Simulation summary

[DFT (r2SCAN)] In3Zn3Sc2 [P-6m2, #187]: resistivity times mean free path along worst axis = 17.7 ×10⁻¹⁶ Ω m²
[DFT (r2SCAN)] ZnFeZr6 [I4/mmm, #139]: resistivity times mean free path along worst axis = 36.6 ×10⁻¹⁶ Ω m²
[DFT (r2SCAN)] NiGeTe [P21/c, #14]: resistivity times mean free path along worst axis = 49.2 ×10⁻¹⁶ Ω m²
[DFT (r2SCAN)] PtTaSi [Pnma, #62]: resistivity times mean free path along worst axis = 20.3 ×10⁻¹⁶ Ω m²
[DFT (r2SCAN)] La2RhSn4 [Amm2]: resistivity times mean free path along worst axis = 52.3 ×10⁻¹⁶ Ω m²
[DFT (r2SCAN)] SnTiSe2 [P63/mmc, #194]: resistivity times mean free path along worst axis = 67.5 ×10⁻¹⁶ Ω m², spin polarisation of current = -7 %
[DFT (r2SCAN)] ZnCuSc [Amm2, #38]: resistivity times mean free path along worst axis = 28.1 ×10⁻¹⁶ Ω m²
[DFT (r2SCAN)] ZnMg3Ba2 [R-3m, #166]: resistivity times mean free path along worst axis = 18.2 ×10⁻¹⁶ Ω m², spin polarisation of current = 7 %
[DFT (r2SCAN)] Ca2Au3GaAl4 [P-4m2]: resistivity times mean free path along worst axis = 22.9 ×10⁻¹⁶ Ω m²
[DFT (r2SCAN)] Sn2AgLa5 [I4/mmm, #139]: resistivity times mean free path along worst axis = 24.0 ×10⁻¹⁶ Ω m²
[DFT (r2SCAN)] Ca5Pt3 [I4/mcm]: resistivity times mean free path along worst axis = 38.9 ×10⁻¹⁶ Ω m²
[r2SCAN+rVV10] Ba4AuI2Br [P2/m]: resistivity times mean free path along worst axis = 63.1 ×10⁻¹⁶ Ω m²
[DFT (r2SCAN)] Pd4YCaGe2 [P-6m2, #187]: resistivity times mean free path along worst axis = 18.6 ×10⁻¹⁶ Ω m²
[DFT (r2SCAN)] AuZrMg [P-62m, #189]: resistivity times mean free path along worst axis = 28.6 ×10⁻¹⁶ Ω m²
[DFT (r2SCAN)] Ni13Fe3 [P-6m2, #187]: resistivity times mean free path along worst axis = 11.4 ×10⁻¹⁶ Ω m², spin polarisation of current = 79 %
[DFT (r2SCAN)] RuZr3N [Cmcm, #63]: resistivity times mean free path along worst axis = 35.8 ×10⁻¹⁶ Ω m²
[DFT (r2SCAN)] CuLa2Ge6 [Amm2, #38]: resistivity times mean free path along worst axis = 49.6 ×10⁻¹⁶ Ω m²
[DFT (r2SCAN)] SnPt2BaAs [P21/m, #11]: resistivity times mean free path along worst axis = 60.6 ×10⁻¹⁶ Ω m²
[DFT (r2SCAN)] Ti2CrNa3S6 [C2/m, #12]: resistivity times mean free path along worst axis = 530 ×10⁻¹⁶ Ω m², spin polarisation of current = -100 %
[DFT (r2SCAN)] Au3Sb2 [Ibam]: resistivity times mean free path along worst axis = 17.6 ×10⁻¹⁶ Ω m²
[DFT (r2SCAN)] ReY2C2 [Pnma, #62]: resistivity times mean free path along worst axis = 34.4 ×10⁻¹⁶ Ω m²
[DFT (r2SCAN)] Al3Ba [Pmma, #51]: resistivity times mean free path along worst axis = 54.8 ×10⁻¹⁶ Ω m²
[DFT (r2SCAN)] NiZr4Si4 [C2/m, #12]: resistivity times mean free path along worst axis = 25.1 ×10⁻¹⁶ Ω m²
[DFT (r2SCAN)] ZnRh2Ta [I4/mmm, #139]: resistivity times mean free path along worst axis = 37.3 ×10⁻¹⁶ Ω m²
[DFT (r2SCAN)] Rh4TiSr2As3 [P-4m2, #115]: resistivity times mean free path along worst axis = 44.1 ×10⁻¹⁶ Ω m²
[DFT (r2SCAN)] Sc2Ni12Ge7 [P-6]: resistivity times mean free path along worst axis = 34.5 ×10⁻¹⁶ Ω m²
[DFT (r2SCAN)] Ga4ZrY [Immm, #71]: resistivity times mean free path along worst axis = 22.1 ×10⁻¹⁶ Ω m²
[DFT (r2SCAN)] InTaTi2 [P4/mmm, #123]: resistivity times mean free path along worst axis = 37.4 ×10⁻¹⁶ Ω m²
[DFT (r2SCAN)] Zr3MgAs4 [Cmmm, #65]: resistivity times mean free path along worst axis = 18.8 ×10⁻¹⁶ Ω m²
[DFT (r2SCAN)] In6Mg5Y [Immm, #71]: resistivity times mean free path along worst axis = 13.7 ×10⁻¹⁶ Ω m²
[DFT (r2SCAN)] FeCoPd3 [P21/m]: resistivity times mean free path along worst axis = 13.7 ×10⁻¹⁶ Ω m², spin polarisation of current = 73 %
[DFT (r2SCAN)] Zn2Au9MgCa2 [C222, #21]: resistivity times mean free path along worst axis = 19.9 ×10⁻¹⁶ Ω m²